| compound | symmetry | method | remark | result |
|---|---|---|---|---|
| fluorite-type PtAl2 | Fm-3m | r²SCAN | - | bulk modulus 144 GPa |
| rhombohedral Na2Ga2SSe3 | R3m | LDA | - | density of states within about 0.2 eV of the Fermi level 0.803 states/eV per atom |
| RhCuAg3 | Cm | MACE-MPA-0 (machine-learned potential) | - | shear modulus (Hill average) 33.47 GPa; Young's modulus (Hill average) 90.99 GPa; highest zone-centre vibration of the computed cell 173.4 cm⁻¹; energy of mixing from RhCu4 and RhAg4 in the I4/m structure 55.44 meV/atom; Poisson's ratio (Hill average) 0.359; longitudinal speed of sound in a polycrystal 3.881 km/s |
| monoclinic Tl2Cu6SeS3 | Cm | r2SCAN+SOC | doubtful: it includes the strain energy of another functional's geometry | energy of mixing from TlCu3Se2 and TlCu3S2 in the C2/m structure 2.681 meV/atom |
| monoclinic BiSbNb2O8 | Cm | optB86b-vdW | - | electron effective mass 1.00 electron masses |
| rhombohedral MgHg4S3Te2 | R3m | HSE | - | volume 29.2 Å³ per atom |
| Au3Li | Pm-3m | HSE | - | density of states within about 0.2 eV of the Fermi level 0.294 states/eV per atom; mean Fermi velocity 8.675 10⁵ m/s |
| hexagonal Nb4AuZnC2 | P-6m2 | PET-MAD-S 1.6 (machine-learned potential) | without LO-TO splitting | highest zone-center phonon 629 cm⁻¹ |
| Ti3Bi2 | R-3m | HSE | - | density of states within about 0.2 eV of the Fermi level 0.481 states/eV per atom |
| trigonal ZrPtSe2Te2 | P3m1 | r2SCAN+rVV10 | - | formation energy -0.86 eV per atom |
| Hf5Zn | P4/mmm | HSEsol | - | volume 20.8 Å³ per atom |
| FrCs5H2F4 | C2/m | GGA-PBEsol | - | hole mass (harmonic mean over directions) 7.883 m_e; shear modulus (Hill average) 9.40 GPa; Young's modulus (Hill average) 24.15 GPa; highest zone-centre vibration of the computed cell 673.9 cm⁻¹; energy of mixing from Fr3HF2 and Cs3HF2 in the P-3m1 structure 1.848 meV/atom; Poisson's ratio (Hill average) 0.284 |